Computed values

We ran HSE06 on orthorhombic Cs$_{2}$PdS$_{2}$ (space group Cmc2$_{1}$) ((100) in-plane biaxial strain of -3.6%) and found that its V/N is 28.5 Å^3/atom.